Calculations on greenockite (CdS) (-0.8% uniaxial strain along [11-20]) with DFT (PBEsol) yield a lowest optical phonon at the zone centre (negative if imaginary) of 42.69 cm⁻¹.

Calculations on NbSn2 (Fddd) (+0.5% uniaxial strain along [010]) with WC yield a computed band gap of 0.00 eV. In experiments on unstrained NbSn2 (Fddd), the band gap is 0 eV (a metal, no gap).

With TPSS, we obtain for Ti4InAlN2 (P-6m2, hexagonal) a density of states within about 0.2 eV of the Fermi level of 0.494 states/eV per atom.

With PBE+D3(BJ), we obtain for WVSSe3 (P3m1, trigonal) (on the lattice of WMoSSe3) a mean distance to the nearest neighbour of 2.464 Å and a mean distance from the V site to its 6 nearest neighbours of 2.472 Å.